{"formula": "tetragonal Ba₃VO₅", "sg": "I4/mcm, No. 140", "case": "La substituting for Ba (10-fold site), sublattice concentration 1/12", "xc": "GGA-PBEsol", "ΔE_sub [eV]": 0.33}
{"formula": "trigonal TiVMo₂N₄", "sg": "P3m1, No. 156", "case": "Sn substituting for vanadium, sublattice concentration 1/4", "xc": "mBEEF", "remark": "doubtful: it includes the strain energy of another functional's geometry", "ΔE_sub [eV]": 5.52}
{"formula": "orthorhombic Ca₂CoNi₃As₄", "sg": "C222, No. 21", "case": "Fe substituting for Ni (4-fold site), sublattice concentration 1/9", "xc": "MACE-MPA-0 (machine-learned potential)", "ΔE_sub [eV]": 0.39}
{"formula": "InGa5Sb6", "sg": "P2", "case": "Ti substituting for Ga (site 2 of 3), 1 in 10", "xc": "DFT-LDA", "remark": "doubtful: it includes the strain energy of another functional's geometry", "ΔE_sub [eV]": 1.20}
{"formula": "ScAuSnS2Se", "sg": "Cmcm", "case": "As substituting for Se, 1 in 6", "xc": "HSE", "ΔE_sub [eV]": 1.65}
{"formula": "orthorhombic TaIr", "sg": "Pmma, No. 51", "case": "W substituting for Ir (site 1 of 2), sublattice concentration 1/12", "xc": "HSE", "ΔE_sub [eV]": 1.95}
{"formula": "arsenic dioxide", "case": "Br substituting for O (site 1 of 3) in a sheet, sublattice concentration 1/16", "xc": "LAK", "remark": "doubtful: it includes the strain energy of another functional's geometry", "ΔE_sub [eV]": 1.22}
{"formula": "CoPSe", "sg": "P21/c", "case": "S substituting for P, 1 in 8", "xc": "r²SCAN", "ΔE_sub [eV]": 0.61}